Simulation summary

formula	symmetry	system	method	remark	result
monoclinic Ir2B3	#12	(1 0 0) surface, film thickness 15.7 Å	optB88-vdW	doubtful: it includes the strain energy of another functional's geometry	γ_surf 1.66 J/m2
cubic ScAu2In	#225	(1 1 0) surface, film thickness 4.7 Å	r²SCAN	-	work function 4.19 eV